Computed values

Q: What does rev-vdW-DF2 give for CH₃ on Ru(0001) with 1.3 DMBD nm⁻² preadsorbed (1.59 nm² cell, dmbd: 2,3-dimethylbutadiene) (remark: this method missed its lab check on clean surfaces; the clean surface's cell may differ in width)?
A: The weakening of adsorption relative to the clean surface (positive if weaker) is 0.14 eV.

Q: What does rev-vdW-DF2 give for AlH(CH₃)₂ adsorbed on the Al-terminated Al₃Ti(110) surface pre-covered by 6.4 I nm⁻² (supercell area of 1.4 nm²) (remark: this method missed its lab check on clean surfaces; the surface itself rearranges; the layer rearranges into a lower form than its reference; an adsorbed state may be short-lived; the layer has a lower arrangement that the search missed; it binds differently on the clean surface)?
A: The weakening of adsorption relative to the clean surface (positive if weaker) is 0.52 eV.

Q: What does optB88-vdW//rev-vdW-DF2 give for MoO₂(acac)2 on Zn-precovered Mo(110) (14.3 Zn per nm²) (1.75 nm² cell, acac: acetylacetonate) (remark: the same calculation in rev-vdW-DF2 missed its lab check on clean surfaces; an adsorbed state may be short-lived; it binds differently on the clean surface)?
A: The weakening of adsorption relative to the clean surface (positive if weaker) is 4.00 eV.

Task: estimate the rev-vdW-DF2 result for CH₃O adsorbed on Ir(211) precovered with 1.6 hfac per nm² (1.82 nm² cell, hfac: hexafluoroacetylacetonate) (remark: this method missed its lab check on clean surfaces; the clean surface's cell may differ in width).
Answer: weakening of adsorption relative to the clean surface (positive if weaker) -0.21 eV

Q: What does r2SCAN+rVV10//rev-vdW-DF2 give for Ni(EtCp)2 adsorbed on Ni/Si-terminated NiSi(111) precovered with 7.8 Ni per nm² (supercell area of 1.54 nm²) (remark: the same calculation in rev-vdW-DF2 missed its lab check on clean surfaces; an adsorbate's ring lies on the surface, and has nearly left its metal; it binds differently on the clean surface)?
A: The weakening of adsorption relative to the clean surface (positive if weaker) is -0.57 eV.

Task: estimate the rev-vdW-DF2 result for CO₂(ads) on CO-precovered Rh(211) with a CO areal density of 9.4 × 10^14 cm⁻² (supercell area of 1.07 nm²) (remark: this method missed its lab check on clean surfaces; it binds differently on the clean surface).
Answer: weakening of adsorption relative to the clean surface (positive if weaker) 0.50 eV

Q: What does optB88-vdW//rev-vdW-DF2 give for SiH adsorbed on the Si-terminated Mo₃Si(110) surface pre-covered by 5.9 O nm⁻² (supercell area of 1.35 nm²) (remark: the same calculation in rev-vdW-DF2 missed its lab check on clean surfaces; an adsorbed state may be short-lived)?
A: The weakening of adsorption relative to the clean surface (positive if weaker) is 0.17 eV.

Q: What does optB88-vdW//rev-vdW-DF2 give for SiH₂I₂ on the Si-terminated IrSi(011) surface (axes b < a < c) with a precoverage of 8.3 I per nm² (supercell area of 1.57 nm²) (remark: the same calculation in rev-vdW-DF2 missed its lab check on clean surfaces; an adsorbed state may be short-lived; it may split as it lands; it binds differently on the clean surface)?
A: The weakening of adsorption relative to the clean surface (positive if weaker) is 0.11 eV.

Task: estimate the RPBE//rev-vdW-DF2 result for AlH(CH₃) on Al/Ni-terminated NiAl(110) with preadsorbed Cp (3.7 nm⁻²) (supercell area of 1.64 nm²) (remark: the same calculation in rev-vdW-DF2 missed its lab check on clean surfaces; the clean surface's cell may differ in width).
Answer: weakening of adsorption relative to the clean surface (positive if weaker) 0.84 eV